First-principles data

MgYAu4Zn2 (space group R-3m), Lu substituting for Y, 1 in 4 by hybrid DFT (HSE06) → density of states within about 0.4 eV of the Fermi level 0.314 states/eV per atom
NpSi2 (space group C2/c), neutral Si interstitial, 24-atom cell by DFT (PBEsol) → density of states within about 0.4 eV of the Fermi level 1.733 states/eV per atom, spin polarisation near the Fermi level 3.29 %, net spin moment of the cell 0.653 μB, largest spin moment on one atom 3.337 μB
AlB2-type scandium diboride (space group P6/mmm), point defect Ga_B, 1 in 16 by hybrid DFT (HSE06) → density of states within about 0.4 eV of the Fermi level 0.236 states/eV per atom
CaScCu2Ge2 (space group P-3m1), Ga substituting for Ge, 12.5% Ga by DFT (PBEsol) → density of states within about 0.4 eV of the Fermi level 0.360 states/eV per atom
Cr3Si-type Nb3Si, point defect Co_Nb, 1 in 24 by DFT (r2SCAN) → density of states within about 0.4 eV of the Fermi level 0.888 states/eV per atom
platinum bismuth selenide Pt2BiSe3 (space group R-3m), point defect Pb_Bi, 1 in 4 by r2SCAN+D3(BJ) → density of states within about 0.4 eV of the Fermi level 0.407 states/eV per atom
zirconium titanium niobium nitride Zr4Ti2NbN7 (space group R-3m), point defect C_N (site 3 of 4), 14.3% C by r2SCAN-L → density of states within about 0.4 eV of the Fermi level 0.382 states/eV per atom
Pt7Ag4 intermetallic (space group C2/m) by r2SCAN+SOC → density of states within about 0.4 eV of the Fermi level 0.721 states/eV per atom
RhNbSe2Te2 (space group Pm), point defect Sb_Se (next to 2 Nb and 1 Rh), 1 in 8 by DFT (LDA) → density of states within about 0.4 eV of the Fermi level 0.315 states/eV per atom
MoPt2-type WPt2, point defect Ca_Pt, 10% Ca by MS-PBEl → density of states within about 0.4 eV of the Fermi level 0.623 states/eV per atom
B2 CoFe (space group Pm-3m), Si substituting for Co, 1 in 16 by DFT (PBEsol) → density of states within about 0.4 eV of the Fermi level 0.904 states/eV per atom, spin polarisation near the Fermi level -61.16 %, net spin moment of the cell 67.27 μB, largest spin moment on one atom 2.681 μB
Ca2RhZn3 intermetallic (space group R-3m) by MS2 → density of states within about 0.4 eV of the Fermi level 0.574 states/eV per atom